Computed values

Calculations on neutral Va_Al (next to 8 Al, 2 Nb and 2 V) in NbVAl6 (P4/mmm, tetragonal) (32-atom host supercell) with PBEsol yield a density of states within about 0.4 eV of the Fermi level of 0.431 states/eV per atom.
With rVV10, we obtain for neutral Vac_O in FeAs2O (Pmc21, orthorhombic) (32-atom supercell, elemental reference states) a formation energy of 2.56 eV.
With PBEsol, we obtain for the (001) facet of SrPdP (P213, cubic) (12.7 Å slab) a density of states within about 0.2 eV of the Fermi level of 0.405 states/eV per atom.
Calculations on a (110) thin film of CaSnO3 (slab thickness of about 12 Å, surface indexed in the ordered cell) with HSE06 yield an ionization potential of 6.63 eV.
With r2SCAN, we obtain for In5AlSb6 (P-4m2, tetragonal) a calculated widest gap near the Fermi level of 0.322 eV and a calculated gap between filled and empty levels of 0.322 eV.
Calculations on Ba_Cs in CsVS3 (P-1, triclinic) (Ba doping level: 16.7%) with PBEsol+DMFT yield a largest lasting moment of a d shell in the paramagnet of 0.790 μB and a largest instantaneous moment of a d shell of 1.899 μB.
Calculations on the (001) facet of AuSn3Sb (P21/c, monoclinic) (5.9 Å slab) with BEEF-vdW (remark: doubtful: it includes the strain energy of another functional's geometry) yield a surface energy of 0.30 J/m2.
Calculations on neutral Vac_Mg (next to 12 Cu, 1 In and 3 Mg) in Mg3Cu8In (Cm, monoclinic) (36-atom supercell, elemental reference states) with BEEF-vdW (remark: doubtful: it includes the strain energy of another functional's geometry) yield a formation energy of 1.32 eV.
Calculations on the (010) surface of Ta3W2Mo (Cmmm) (13.6 Å film) with AM05 yield a density of states within about 0.2 eV of the Fermi level of 0.816 states/eV per atom.
Calculations on RbMgCl3 (Pm-3m) with HSE06 yield a calculated widest gap near the Fermi level of 5.644 eV and a calculated gap between filled and empty levels of 5.644 eV.
With PBEsol, we obtain for neutral H_i in Ti3Zn2N (P4132, cubic) (24-atom supercell, elemental reference states) a formation energy of -0.37 eV.
Calculations on Br substituting for Se in CaLaSe2 (I41/amd) (1 in 16) with optB88-vdW (remark: doubtful: it includes the strain energy of another functional's geometry) yield a substitution energy of 0.93 eV.